Calculated properties

Formula & Symmetry & Case & Functional & Remark & net magnetic moment μ [μB/atom] & observed \\
\hline
Ti$_3$VO$_8$ & No. 65 & - & PBE & - & 0.08 & - \\
face-centered cubic Ni & - & - & revPBE & - & 0.62 & saturation moment per atom 0.6 μB (bulk) \\
Cr$_3$MnSe$_4$ & No. 10 & ε_[100] = +2.4%, uniaxial & RPBE & - & 0.10 & - \\
NaAgVF$_6$ & No. 1 & - & PBE+U & - & 0.11 & - \\
L12 Ni$_3$Fe & No. 221 & - & PBE & - & 1.18 & saturation moment per atom 1.22 μB (single crystal, 300 K, atomically ordered, volume magnetization) \\
rock-salt CrN & - & - & HSE06 & not the ground state & 1.50 & - \\
LiFeSnO$_4$ & No. 119 & - & PBE+U & - & 0.00 & - \\
FeCo$_3$PtNi$_3$ & No. 99 & - & BLYP & - & 1.26 & - \\
MnVAs$_2$Br$_2$ & No. 6 & at 1.5 GPa & PBE & - & 0.62 & - \\
Gd$_5$Ni$_6$Ga$_{11}$ & No. 65 & - & PBE+U & - & 1.63 & - \\
Mn₂AsBr & P3m1, no. 156 & on the lattice of Mn2PBr & optB88-vdW & - & 0.00 & - \\
Ru$_2$Co$_3$Al$_5$ & No. 187 & - & PBE & - & 0.19 & - \\
SbVSe4 & P-6m2 & +3% biaxial strain in the (11-20) plane & LDA & - & 0.15 & - \\
FeAuNi2 & R-3m & - & PBEsol & - & 0.99 & - \\
La$_2$Fe$_3$AuSi$_4$ & No. 115 & - & r2SCAN & not the ground state & 0.80 & - \\
LaCeH$_6$ & No. 166 & biaxial ε$_∥$ = -3.6%, (11$\bar{2}$0) plane & PBE & - & 0.12 & - \\
WV$_3$O$_8$ & No. 65 & - & PBEsol & - & 0.37 & - \\
Cd$_3$Pr & No. 166 & biaxial ε$_∥$ = -1%, (0001) plane & LDA & - & 0.00 & - \\
MnFePd$_3$Ni$_3$ & No. 38 & - & r2SCAN & - & 1.30 & - \\
RhCo$_2$Ni & No. 25 & ε_[010] = -1.2%, uniaxial & PBE & - & 1.21 & - \\
NiO & R-3m & +2.4% biaxial strain in the (11-20) plane & PW91+U & - & 0.00 & - \\
CoPdCu & No. 164 & biaxial ε$_∥$ = -0.75%, (0001) plane & PBE & - & 0.62 & - \\
EuHfS$_3$ & No. 62 & - & PBE+U & - & 1.40 & - \\
2H-AgNiO$_2$ & No. 194 & - & AM05 & - & 0.14 & - \\